Calculated properties

Within BEEF-vdW + harmonic transition-state theory on rescaled rev-vdW-DF2 geometries and vibrations, outward migration of boron at the Si-terminated (112) face of tetragonal WSi2 (1.2 B/nm², most stable site at 2.15–4.3 Å depth → most stable site at depth ≤ 2.15 Å) (remark: not checked against measurements; a lower route may have been missed; the saddle leads to a state with a displaced host atom) is found to have a decadic logarithm of the 200 °C rate coefficient in s⁻¹ of 3.0, a decadic logarithm of the 300 °C rate coefficient in s⁻¹ of 4.7 and a decadic logarithm of the 400 °C rate coefficient in s⁻¹ of 6.0. Within HSE06 on r2SCAN geometries, an In atom (bonded to 6 O; to 5 O without the defect; 3.72 Å from the defect) at an O vacancy (charge +2; the missing O was bonded to 3 In and 1 Ga; nearest metals In at 2.4 Å, In at 2.5 Å, Ga at 2.6 Å, In at 2.8 Å and Zn at 3.4 Å) in amorphous In-Ga-Zn-O (In:Ga:Zn = 5:1:6) (remark: such values missed their lab check, which had only other elements; a learned potential made the glass) is found to have a ¹¹⁵In NQCC (C_Q) of 271 MHz.